We ran rev-vdW-DF2 on NH3 adsorbed on bare tetragonal W2N(001), of the β-Mo2N type (coverage 0.68 per nm², intact) (remark: the surface is metastable, as it has a lower form) and found that its shortest bond from adsorbate N to surface W is 2.25 Å. When MeNH2 adsorbed on bare W(110) (adsorbed as the whole molecule, 0.88 per square nanometre) is calculated with r²SCAN+rVV10, the shortest bond from adsorbate N to surface W is 2.27 Å, the largest change in C-N bond length on adsorption is 0.017 Å, the largest change in N-H bond length on adsorption is 0.006 Å and the largest change in C-H bond length on adsorption is -0.005 Å. We ran r²SCAN+rVV10 on NH$_3$ adsorption on the pristine WC(0001) slab with W termination (adsorbed as the whole molecule, 1.14 per square nanometre) and found that its shortest bond from adsorbate N to surface W is 2.28 Å and its largest change in N-H bond length on adsorption is 0.003 Å. We ran r²SCAN+rVV10 on pyridine adsorbed on bare monoclinic WO3(001) (adsorbed as the whole molecule, 0.92 per square nanometre) and found that its shortest bond from adsorbate N to surface W is 2.35 Å.